DFT results

Calculations on alpha-ZnCl₂ with r2SCAN+rVV10 yield a computed band-gap energy of 4.60 eV.

Calculations on rhombohedral ZnGa₄As₄S [R3m] with r²SCAN yield a computed band-gap energy of 1.04 eV.

With r²SCAN, we obtain for tetragonal RbNa₃Li₁₂Si₄O₁₆ [I4/m] a computed band-gap energy of 5.59 eV.

With r²SCAN, we obtain for CaAgAs [P-62m] a computed band-gap energy of 0.00 eV.